{"compound": "TeSe2", "system": "S substituting for Se in a sheet, 1 in 24", "method": "r2SCAN", "E_vac − E_CBM [eV]": 5.15}
{"compound": "InSbSSe2", "space_group": "P3m1", "system": "sheet, 2 layers", "method": "HSE06+D3(BJ)", "remark": "doubtful", "E_vac − E_CBM [eV]": 4.27}
{"compound": "AlTe", "space_group": "C2/m", "system": "two-dimensional (2D) nanosheet, number of layers: 2", "method": "vdW-DF-cx", "E_vac − E_CBM [eV]": 3.12}
{"compound": "K₄InBr₅", "space_group": "I4/m", "system": "(001) surface plane, d_slab = 9.8 Å", "method": "PBEsol+D3", "E_vac − E_CBM [eV]": 1.98}
{"compound": "orthorhombic CuGeO₃", "system": "two-dimensional (2D) nanosheet, 1L", "method": "HSE06+D3(BJ)", "remark": "not the ground state", "E_vac − E_CBM [eV]": 4.67}
{"compound": "Ag2S", "space_group": "P212121", "system": "(001) surface, 10.6 Å film", "method": "HISS", "E_vac − E_CBM [eV]": 5.15, "lab value": "Ag2S (P21/c): electron affinity 3.66 eV"}
{"compound": "K₂MgGeS₄", "space_group": "I-42m", "system": "(100) surface plane, d_slab = 11.4 Å", "method": "PBEsol", "E_vac − E_CBM [eV]": 3.25}
{"compound": "ScAlN2", "space_group": "P4/nmm", "system": "(110) surface, 10.8 Å film", "method": "r2SCAN", "E_vac − E_CBM [eV]": 2.64}
{"compound": "KCO₂H", "space_group": "Cmcm", "system": "(100) surface plane, d_slab = 8.8 Å", "method": "HLE17", "E_vac − E_CBM [eV]": 3.49}
{"compound": "Hg₂Zn₃Te₅", "space_group": "Cm", "system": "(010) surface plane, d_slab = 6.6 Å", "method": "HSE06", "E_vac − E_CBM [eV]": 3.57}
{"compound": "CuBiO₃", "system": "(001) slab, ≈13-Å-thick layer with the outermost Bi substituted by P, indices in the ordered crystal's lattice basis", "method": "PBEsol+D3(BJ)", "E_vac − E_CBM [eV]": 6.58}
{"compound": "BaSrMgAs2", "space_group": "Cmc21", "system": "(010) surface, 17.3 Å film", "method": "HISS+SOC", "E_vac − E_CBM [eV]": 1.51}
{"compound": "NaLiSeO₄", "space_group": "I-4", "system": "(100) surface plane, d_slab = 10.5 Å", "method": "r2SCAN", "E_vac − E_CBM [eV]": 3.15}
{"compound": "wolframite NiWO₄", "system": "(010) surface plane, d_slab = 16.9 Å", "method": "vdW-DF", "remark": "not the ground state", "E_vac − E_CBM [eV]": 6.86}
{"compound": "Fr5Br2I3", "space_group": "C2/m", "system": "(110) surface, 20.3 Å film", "method": "HSE12", "E_vac − E_CBM [eV]": 1.47}
{"compound": "In2GaAs3", "space_group": "Cmc21", "system": "(100) surface, 12.3 Å film", "method": "HSE06", "E_vac − E_CBM [eV]": 3.90}